TiSiC$_{2}$ (R3m)
functional: PET-MAD-S 1.6+D3(BJ) (machine-learned potential)
bulk modulus B$_{0}$: 188 GPa

ordered W$_{0.6}$Mo$_{0.4}$ (Fmmm), niobium atom occupying a tungsten lattice site (next to 2 Mo and 6 W), 8.33% Nb doping
functional: r2SCAN+SOC
density of states N(E) averaged over approximately E$_{F}$ ± 0.4 eV: 0.488 states/eV per atom

NaBa3Ru2O9 (P63/mmc), La substituting for Ba (site 1 of 2), 1 in 6
functional: LDA
remark: not the ground state; doubtful
net spin magnetisation per cell: 0.003 Bohr magnetons
largest local spin magnetic moment μ$_{spin}$: 0.002 Bohr magnetons

KBBF (KBe$_{2}$BO$_{3}$F$_{2}$), silicon atom occupying a boron lattice site, 1/4 substitution
functional: revPBE
net spin magnetisation per cell: 1 Bohr magnetons
largest local spin magnetic moment μ$_{spin}$: 0.579 Bohr magnetons

Cu$_{4}$AgAl (Pm)
functional: LDA
remark: doubtful: it includes the strain energy of another functional's geometry
ΔE$_{f}$: -0.01 eV atom⁻¹

MnFeTe$_{2}$ (P$\bar{3}$m1), (10$\bar{1}$0) surface plane, film 10.8 angstroms in thickness
functional: PBE
average distance from each atom to its closest neighbor: 2.602 angstrom
distance between the top and bottom atomic planes of the slab: 9.635 angstrom
minimum atomic pair distance r$_{min}$: 2.507 angstrom

ordered Rh$_{2}$Sb$_{0.5}$As$_{0.5}$ (R$\bar{3}$m), phosphorus atom occupying an arsenic lattice site, 14.3% P doping
functional: PBEsol
density of states N(E) averaged over approximately E$_{F}$ ± 0.4 eV: 0.427 states/eV per atom

(100) ScCsF4 surface (#119), 16.2-Å-thick slab
functional: optB88-vdW
electron affinity: 2.69 eV

HfTi4N5 (R-3m), O substituting for N (site 2 of 3), 1 in 20
functional: PBEsol
density of states N(E) averaged over approximately E$_{F}$ ± 0.4 eV: 0.384 states/eV per atom

ordered WS$_{1.5}$Se$_{0.5}$ (Pmm2), chromium atom occupying a tungsten lattice site (site 3 of 4), 1/8 substitution
functional: PET-OMat-S (machine-learned potential)
remark: doubtful: it includes the strain energy of another functional's geometry
substitution energy E$_{sub}$: 0.64 eV

alpha-Sr$_{2}$VO$_{4}$ (I4/mmm), (001) surface plane, film 6.3 angstroms in thickness
functional: AM05
total magnetic moment per atom: 0.10 μB per atom

Cd2Hg2ZnTe5 (Cm)
functional: PBEsol
a: 7.858 angstrom
b: 4.539 angstrom
unit cell dimension c: 18.77 angstrom

Hf$_{4}$C$_{3}$N (P4/mmm), boron atom occupying a nitrogen lattice site, +1.6% biaxial strain in the (001) plane, 1/4 doping
functional: PBE
a: 4.693 angstrom
unit cell dimension c: 4.616 angstrom
mean distance between the dopant and its 6 nearest neighbours: 2.349 angstrom
relative change in volume per atom: 0.594 %

TiTa$_{3}$Nb$_{2}$N$_{6}$ (Pm), neutral missing tantalum atom (site 3 of 3), 24-site supercell, all Δμ = 0 relative to the elemental phases
functional: PET-OMAD-S (machine-learned potential)
formation energy E$_{f}$: 1.78 eV

NaBiCl$_{4}$ (C2/m)
functional: LDA
remark: doubtful
hole conductivity effective mass (directional harmonic mean): 2.027 m0

thortveitite-type Y$_{2}$Si$_{2}$O$_{7}$, (110) surface plane, film 5.4 angstroms in thickness
functional: PBEsol
electron affinity: 2.47 eV

ordered MoS$_{0.75}$Se$_{1.25}$ (P3m1), antimony atom occupying a sulfur lattice site (site 3 of 3), 1/9 substitution
functional: PET-MAD-S 1.6+D3(BJ) (machine-learned potential)
substitution energy E$_{sub}$: 1.91 eV

ordered Pt$_{2}$Ge$_{0.25}$Si$_{0.75}$ (C2/m)
functional: r2SCAN+rVV10
density of states N(E) averaged over approximately E$_{F}$ ± 0.4 eV: 0.248 states/eV per atom

MoSeTe (P$\bar{3}$m1)
functional: HSE06@PBE
calculated electronic band gap: 0.77 eV

Zr3Mn2Ga6 (Pmmn)
functional: PW91
density of states N(E) averaged over approximately E$_{F}$ ± 0.4 eV: 0.525 states/eV per atom
near-E$_{F}$ spin polarization: 0.58 %
largest local spin magnetic moment μ$_{spin}$: 2.085 Bohr magnetons

β-Sn$_{3}$N$_{4}$ (P6$_{3}$/m), (0001) surface plane, film 3.5 angstroms in thickness
functional: PBE
calculated lowest direct band-gap energy E$_{dir}$: 1.270 eV
experiment: bulk Sn3N4 (γ, spinel, Fd-3m): band gap 1.55 eV

AgCuIn$_{4}$, thin (100)-oriented layer, thickness of about 10 Å, with substitution of the outermost In by Pd
functional: PBEsol
work function φ: 4.58 eV

In$_{4}$AlGaAs$_{6}$ (C222)
functional: PBE
mass per unit volume: 5.053 g/cm^3
average distance from each atom to its closest neighbor: 2.590 angstrom
a: 6.029 angstrom
b: 18.18 angstrom
unit cell dimension c: 6.029 angstrom
average bond length from Ga to its 4 closest atoms: 2.534 angstrom

GaAl$_{2}$P$_{3}$ (Imm2), (100) surface plane, film 7.7 angstroms in thickness
functional: WC
electron affinity: 4.40 eV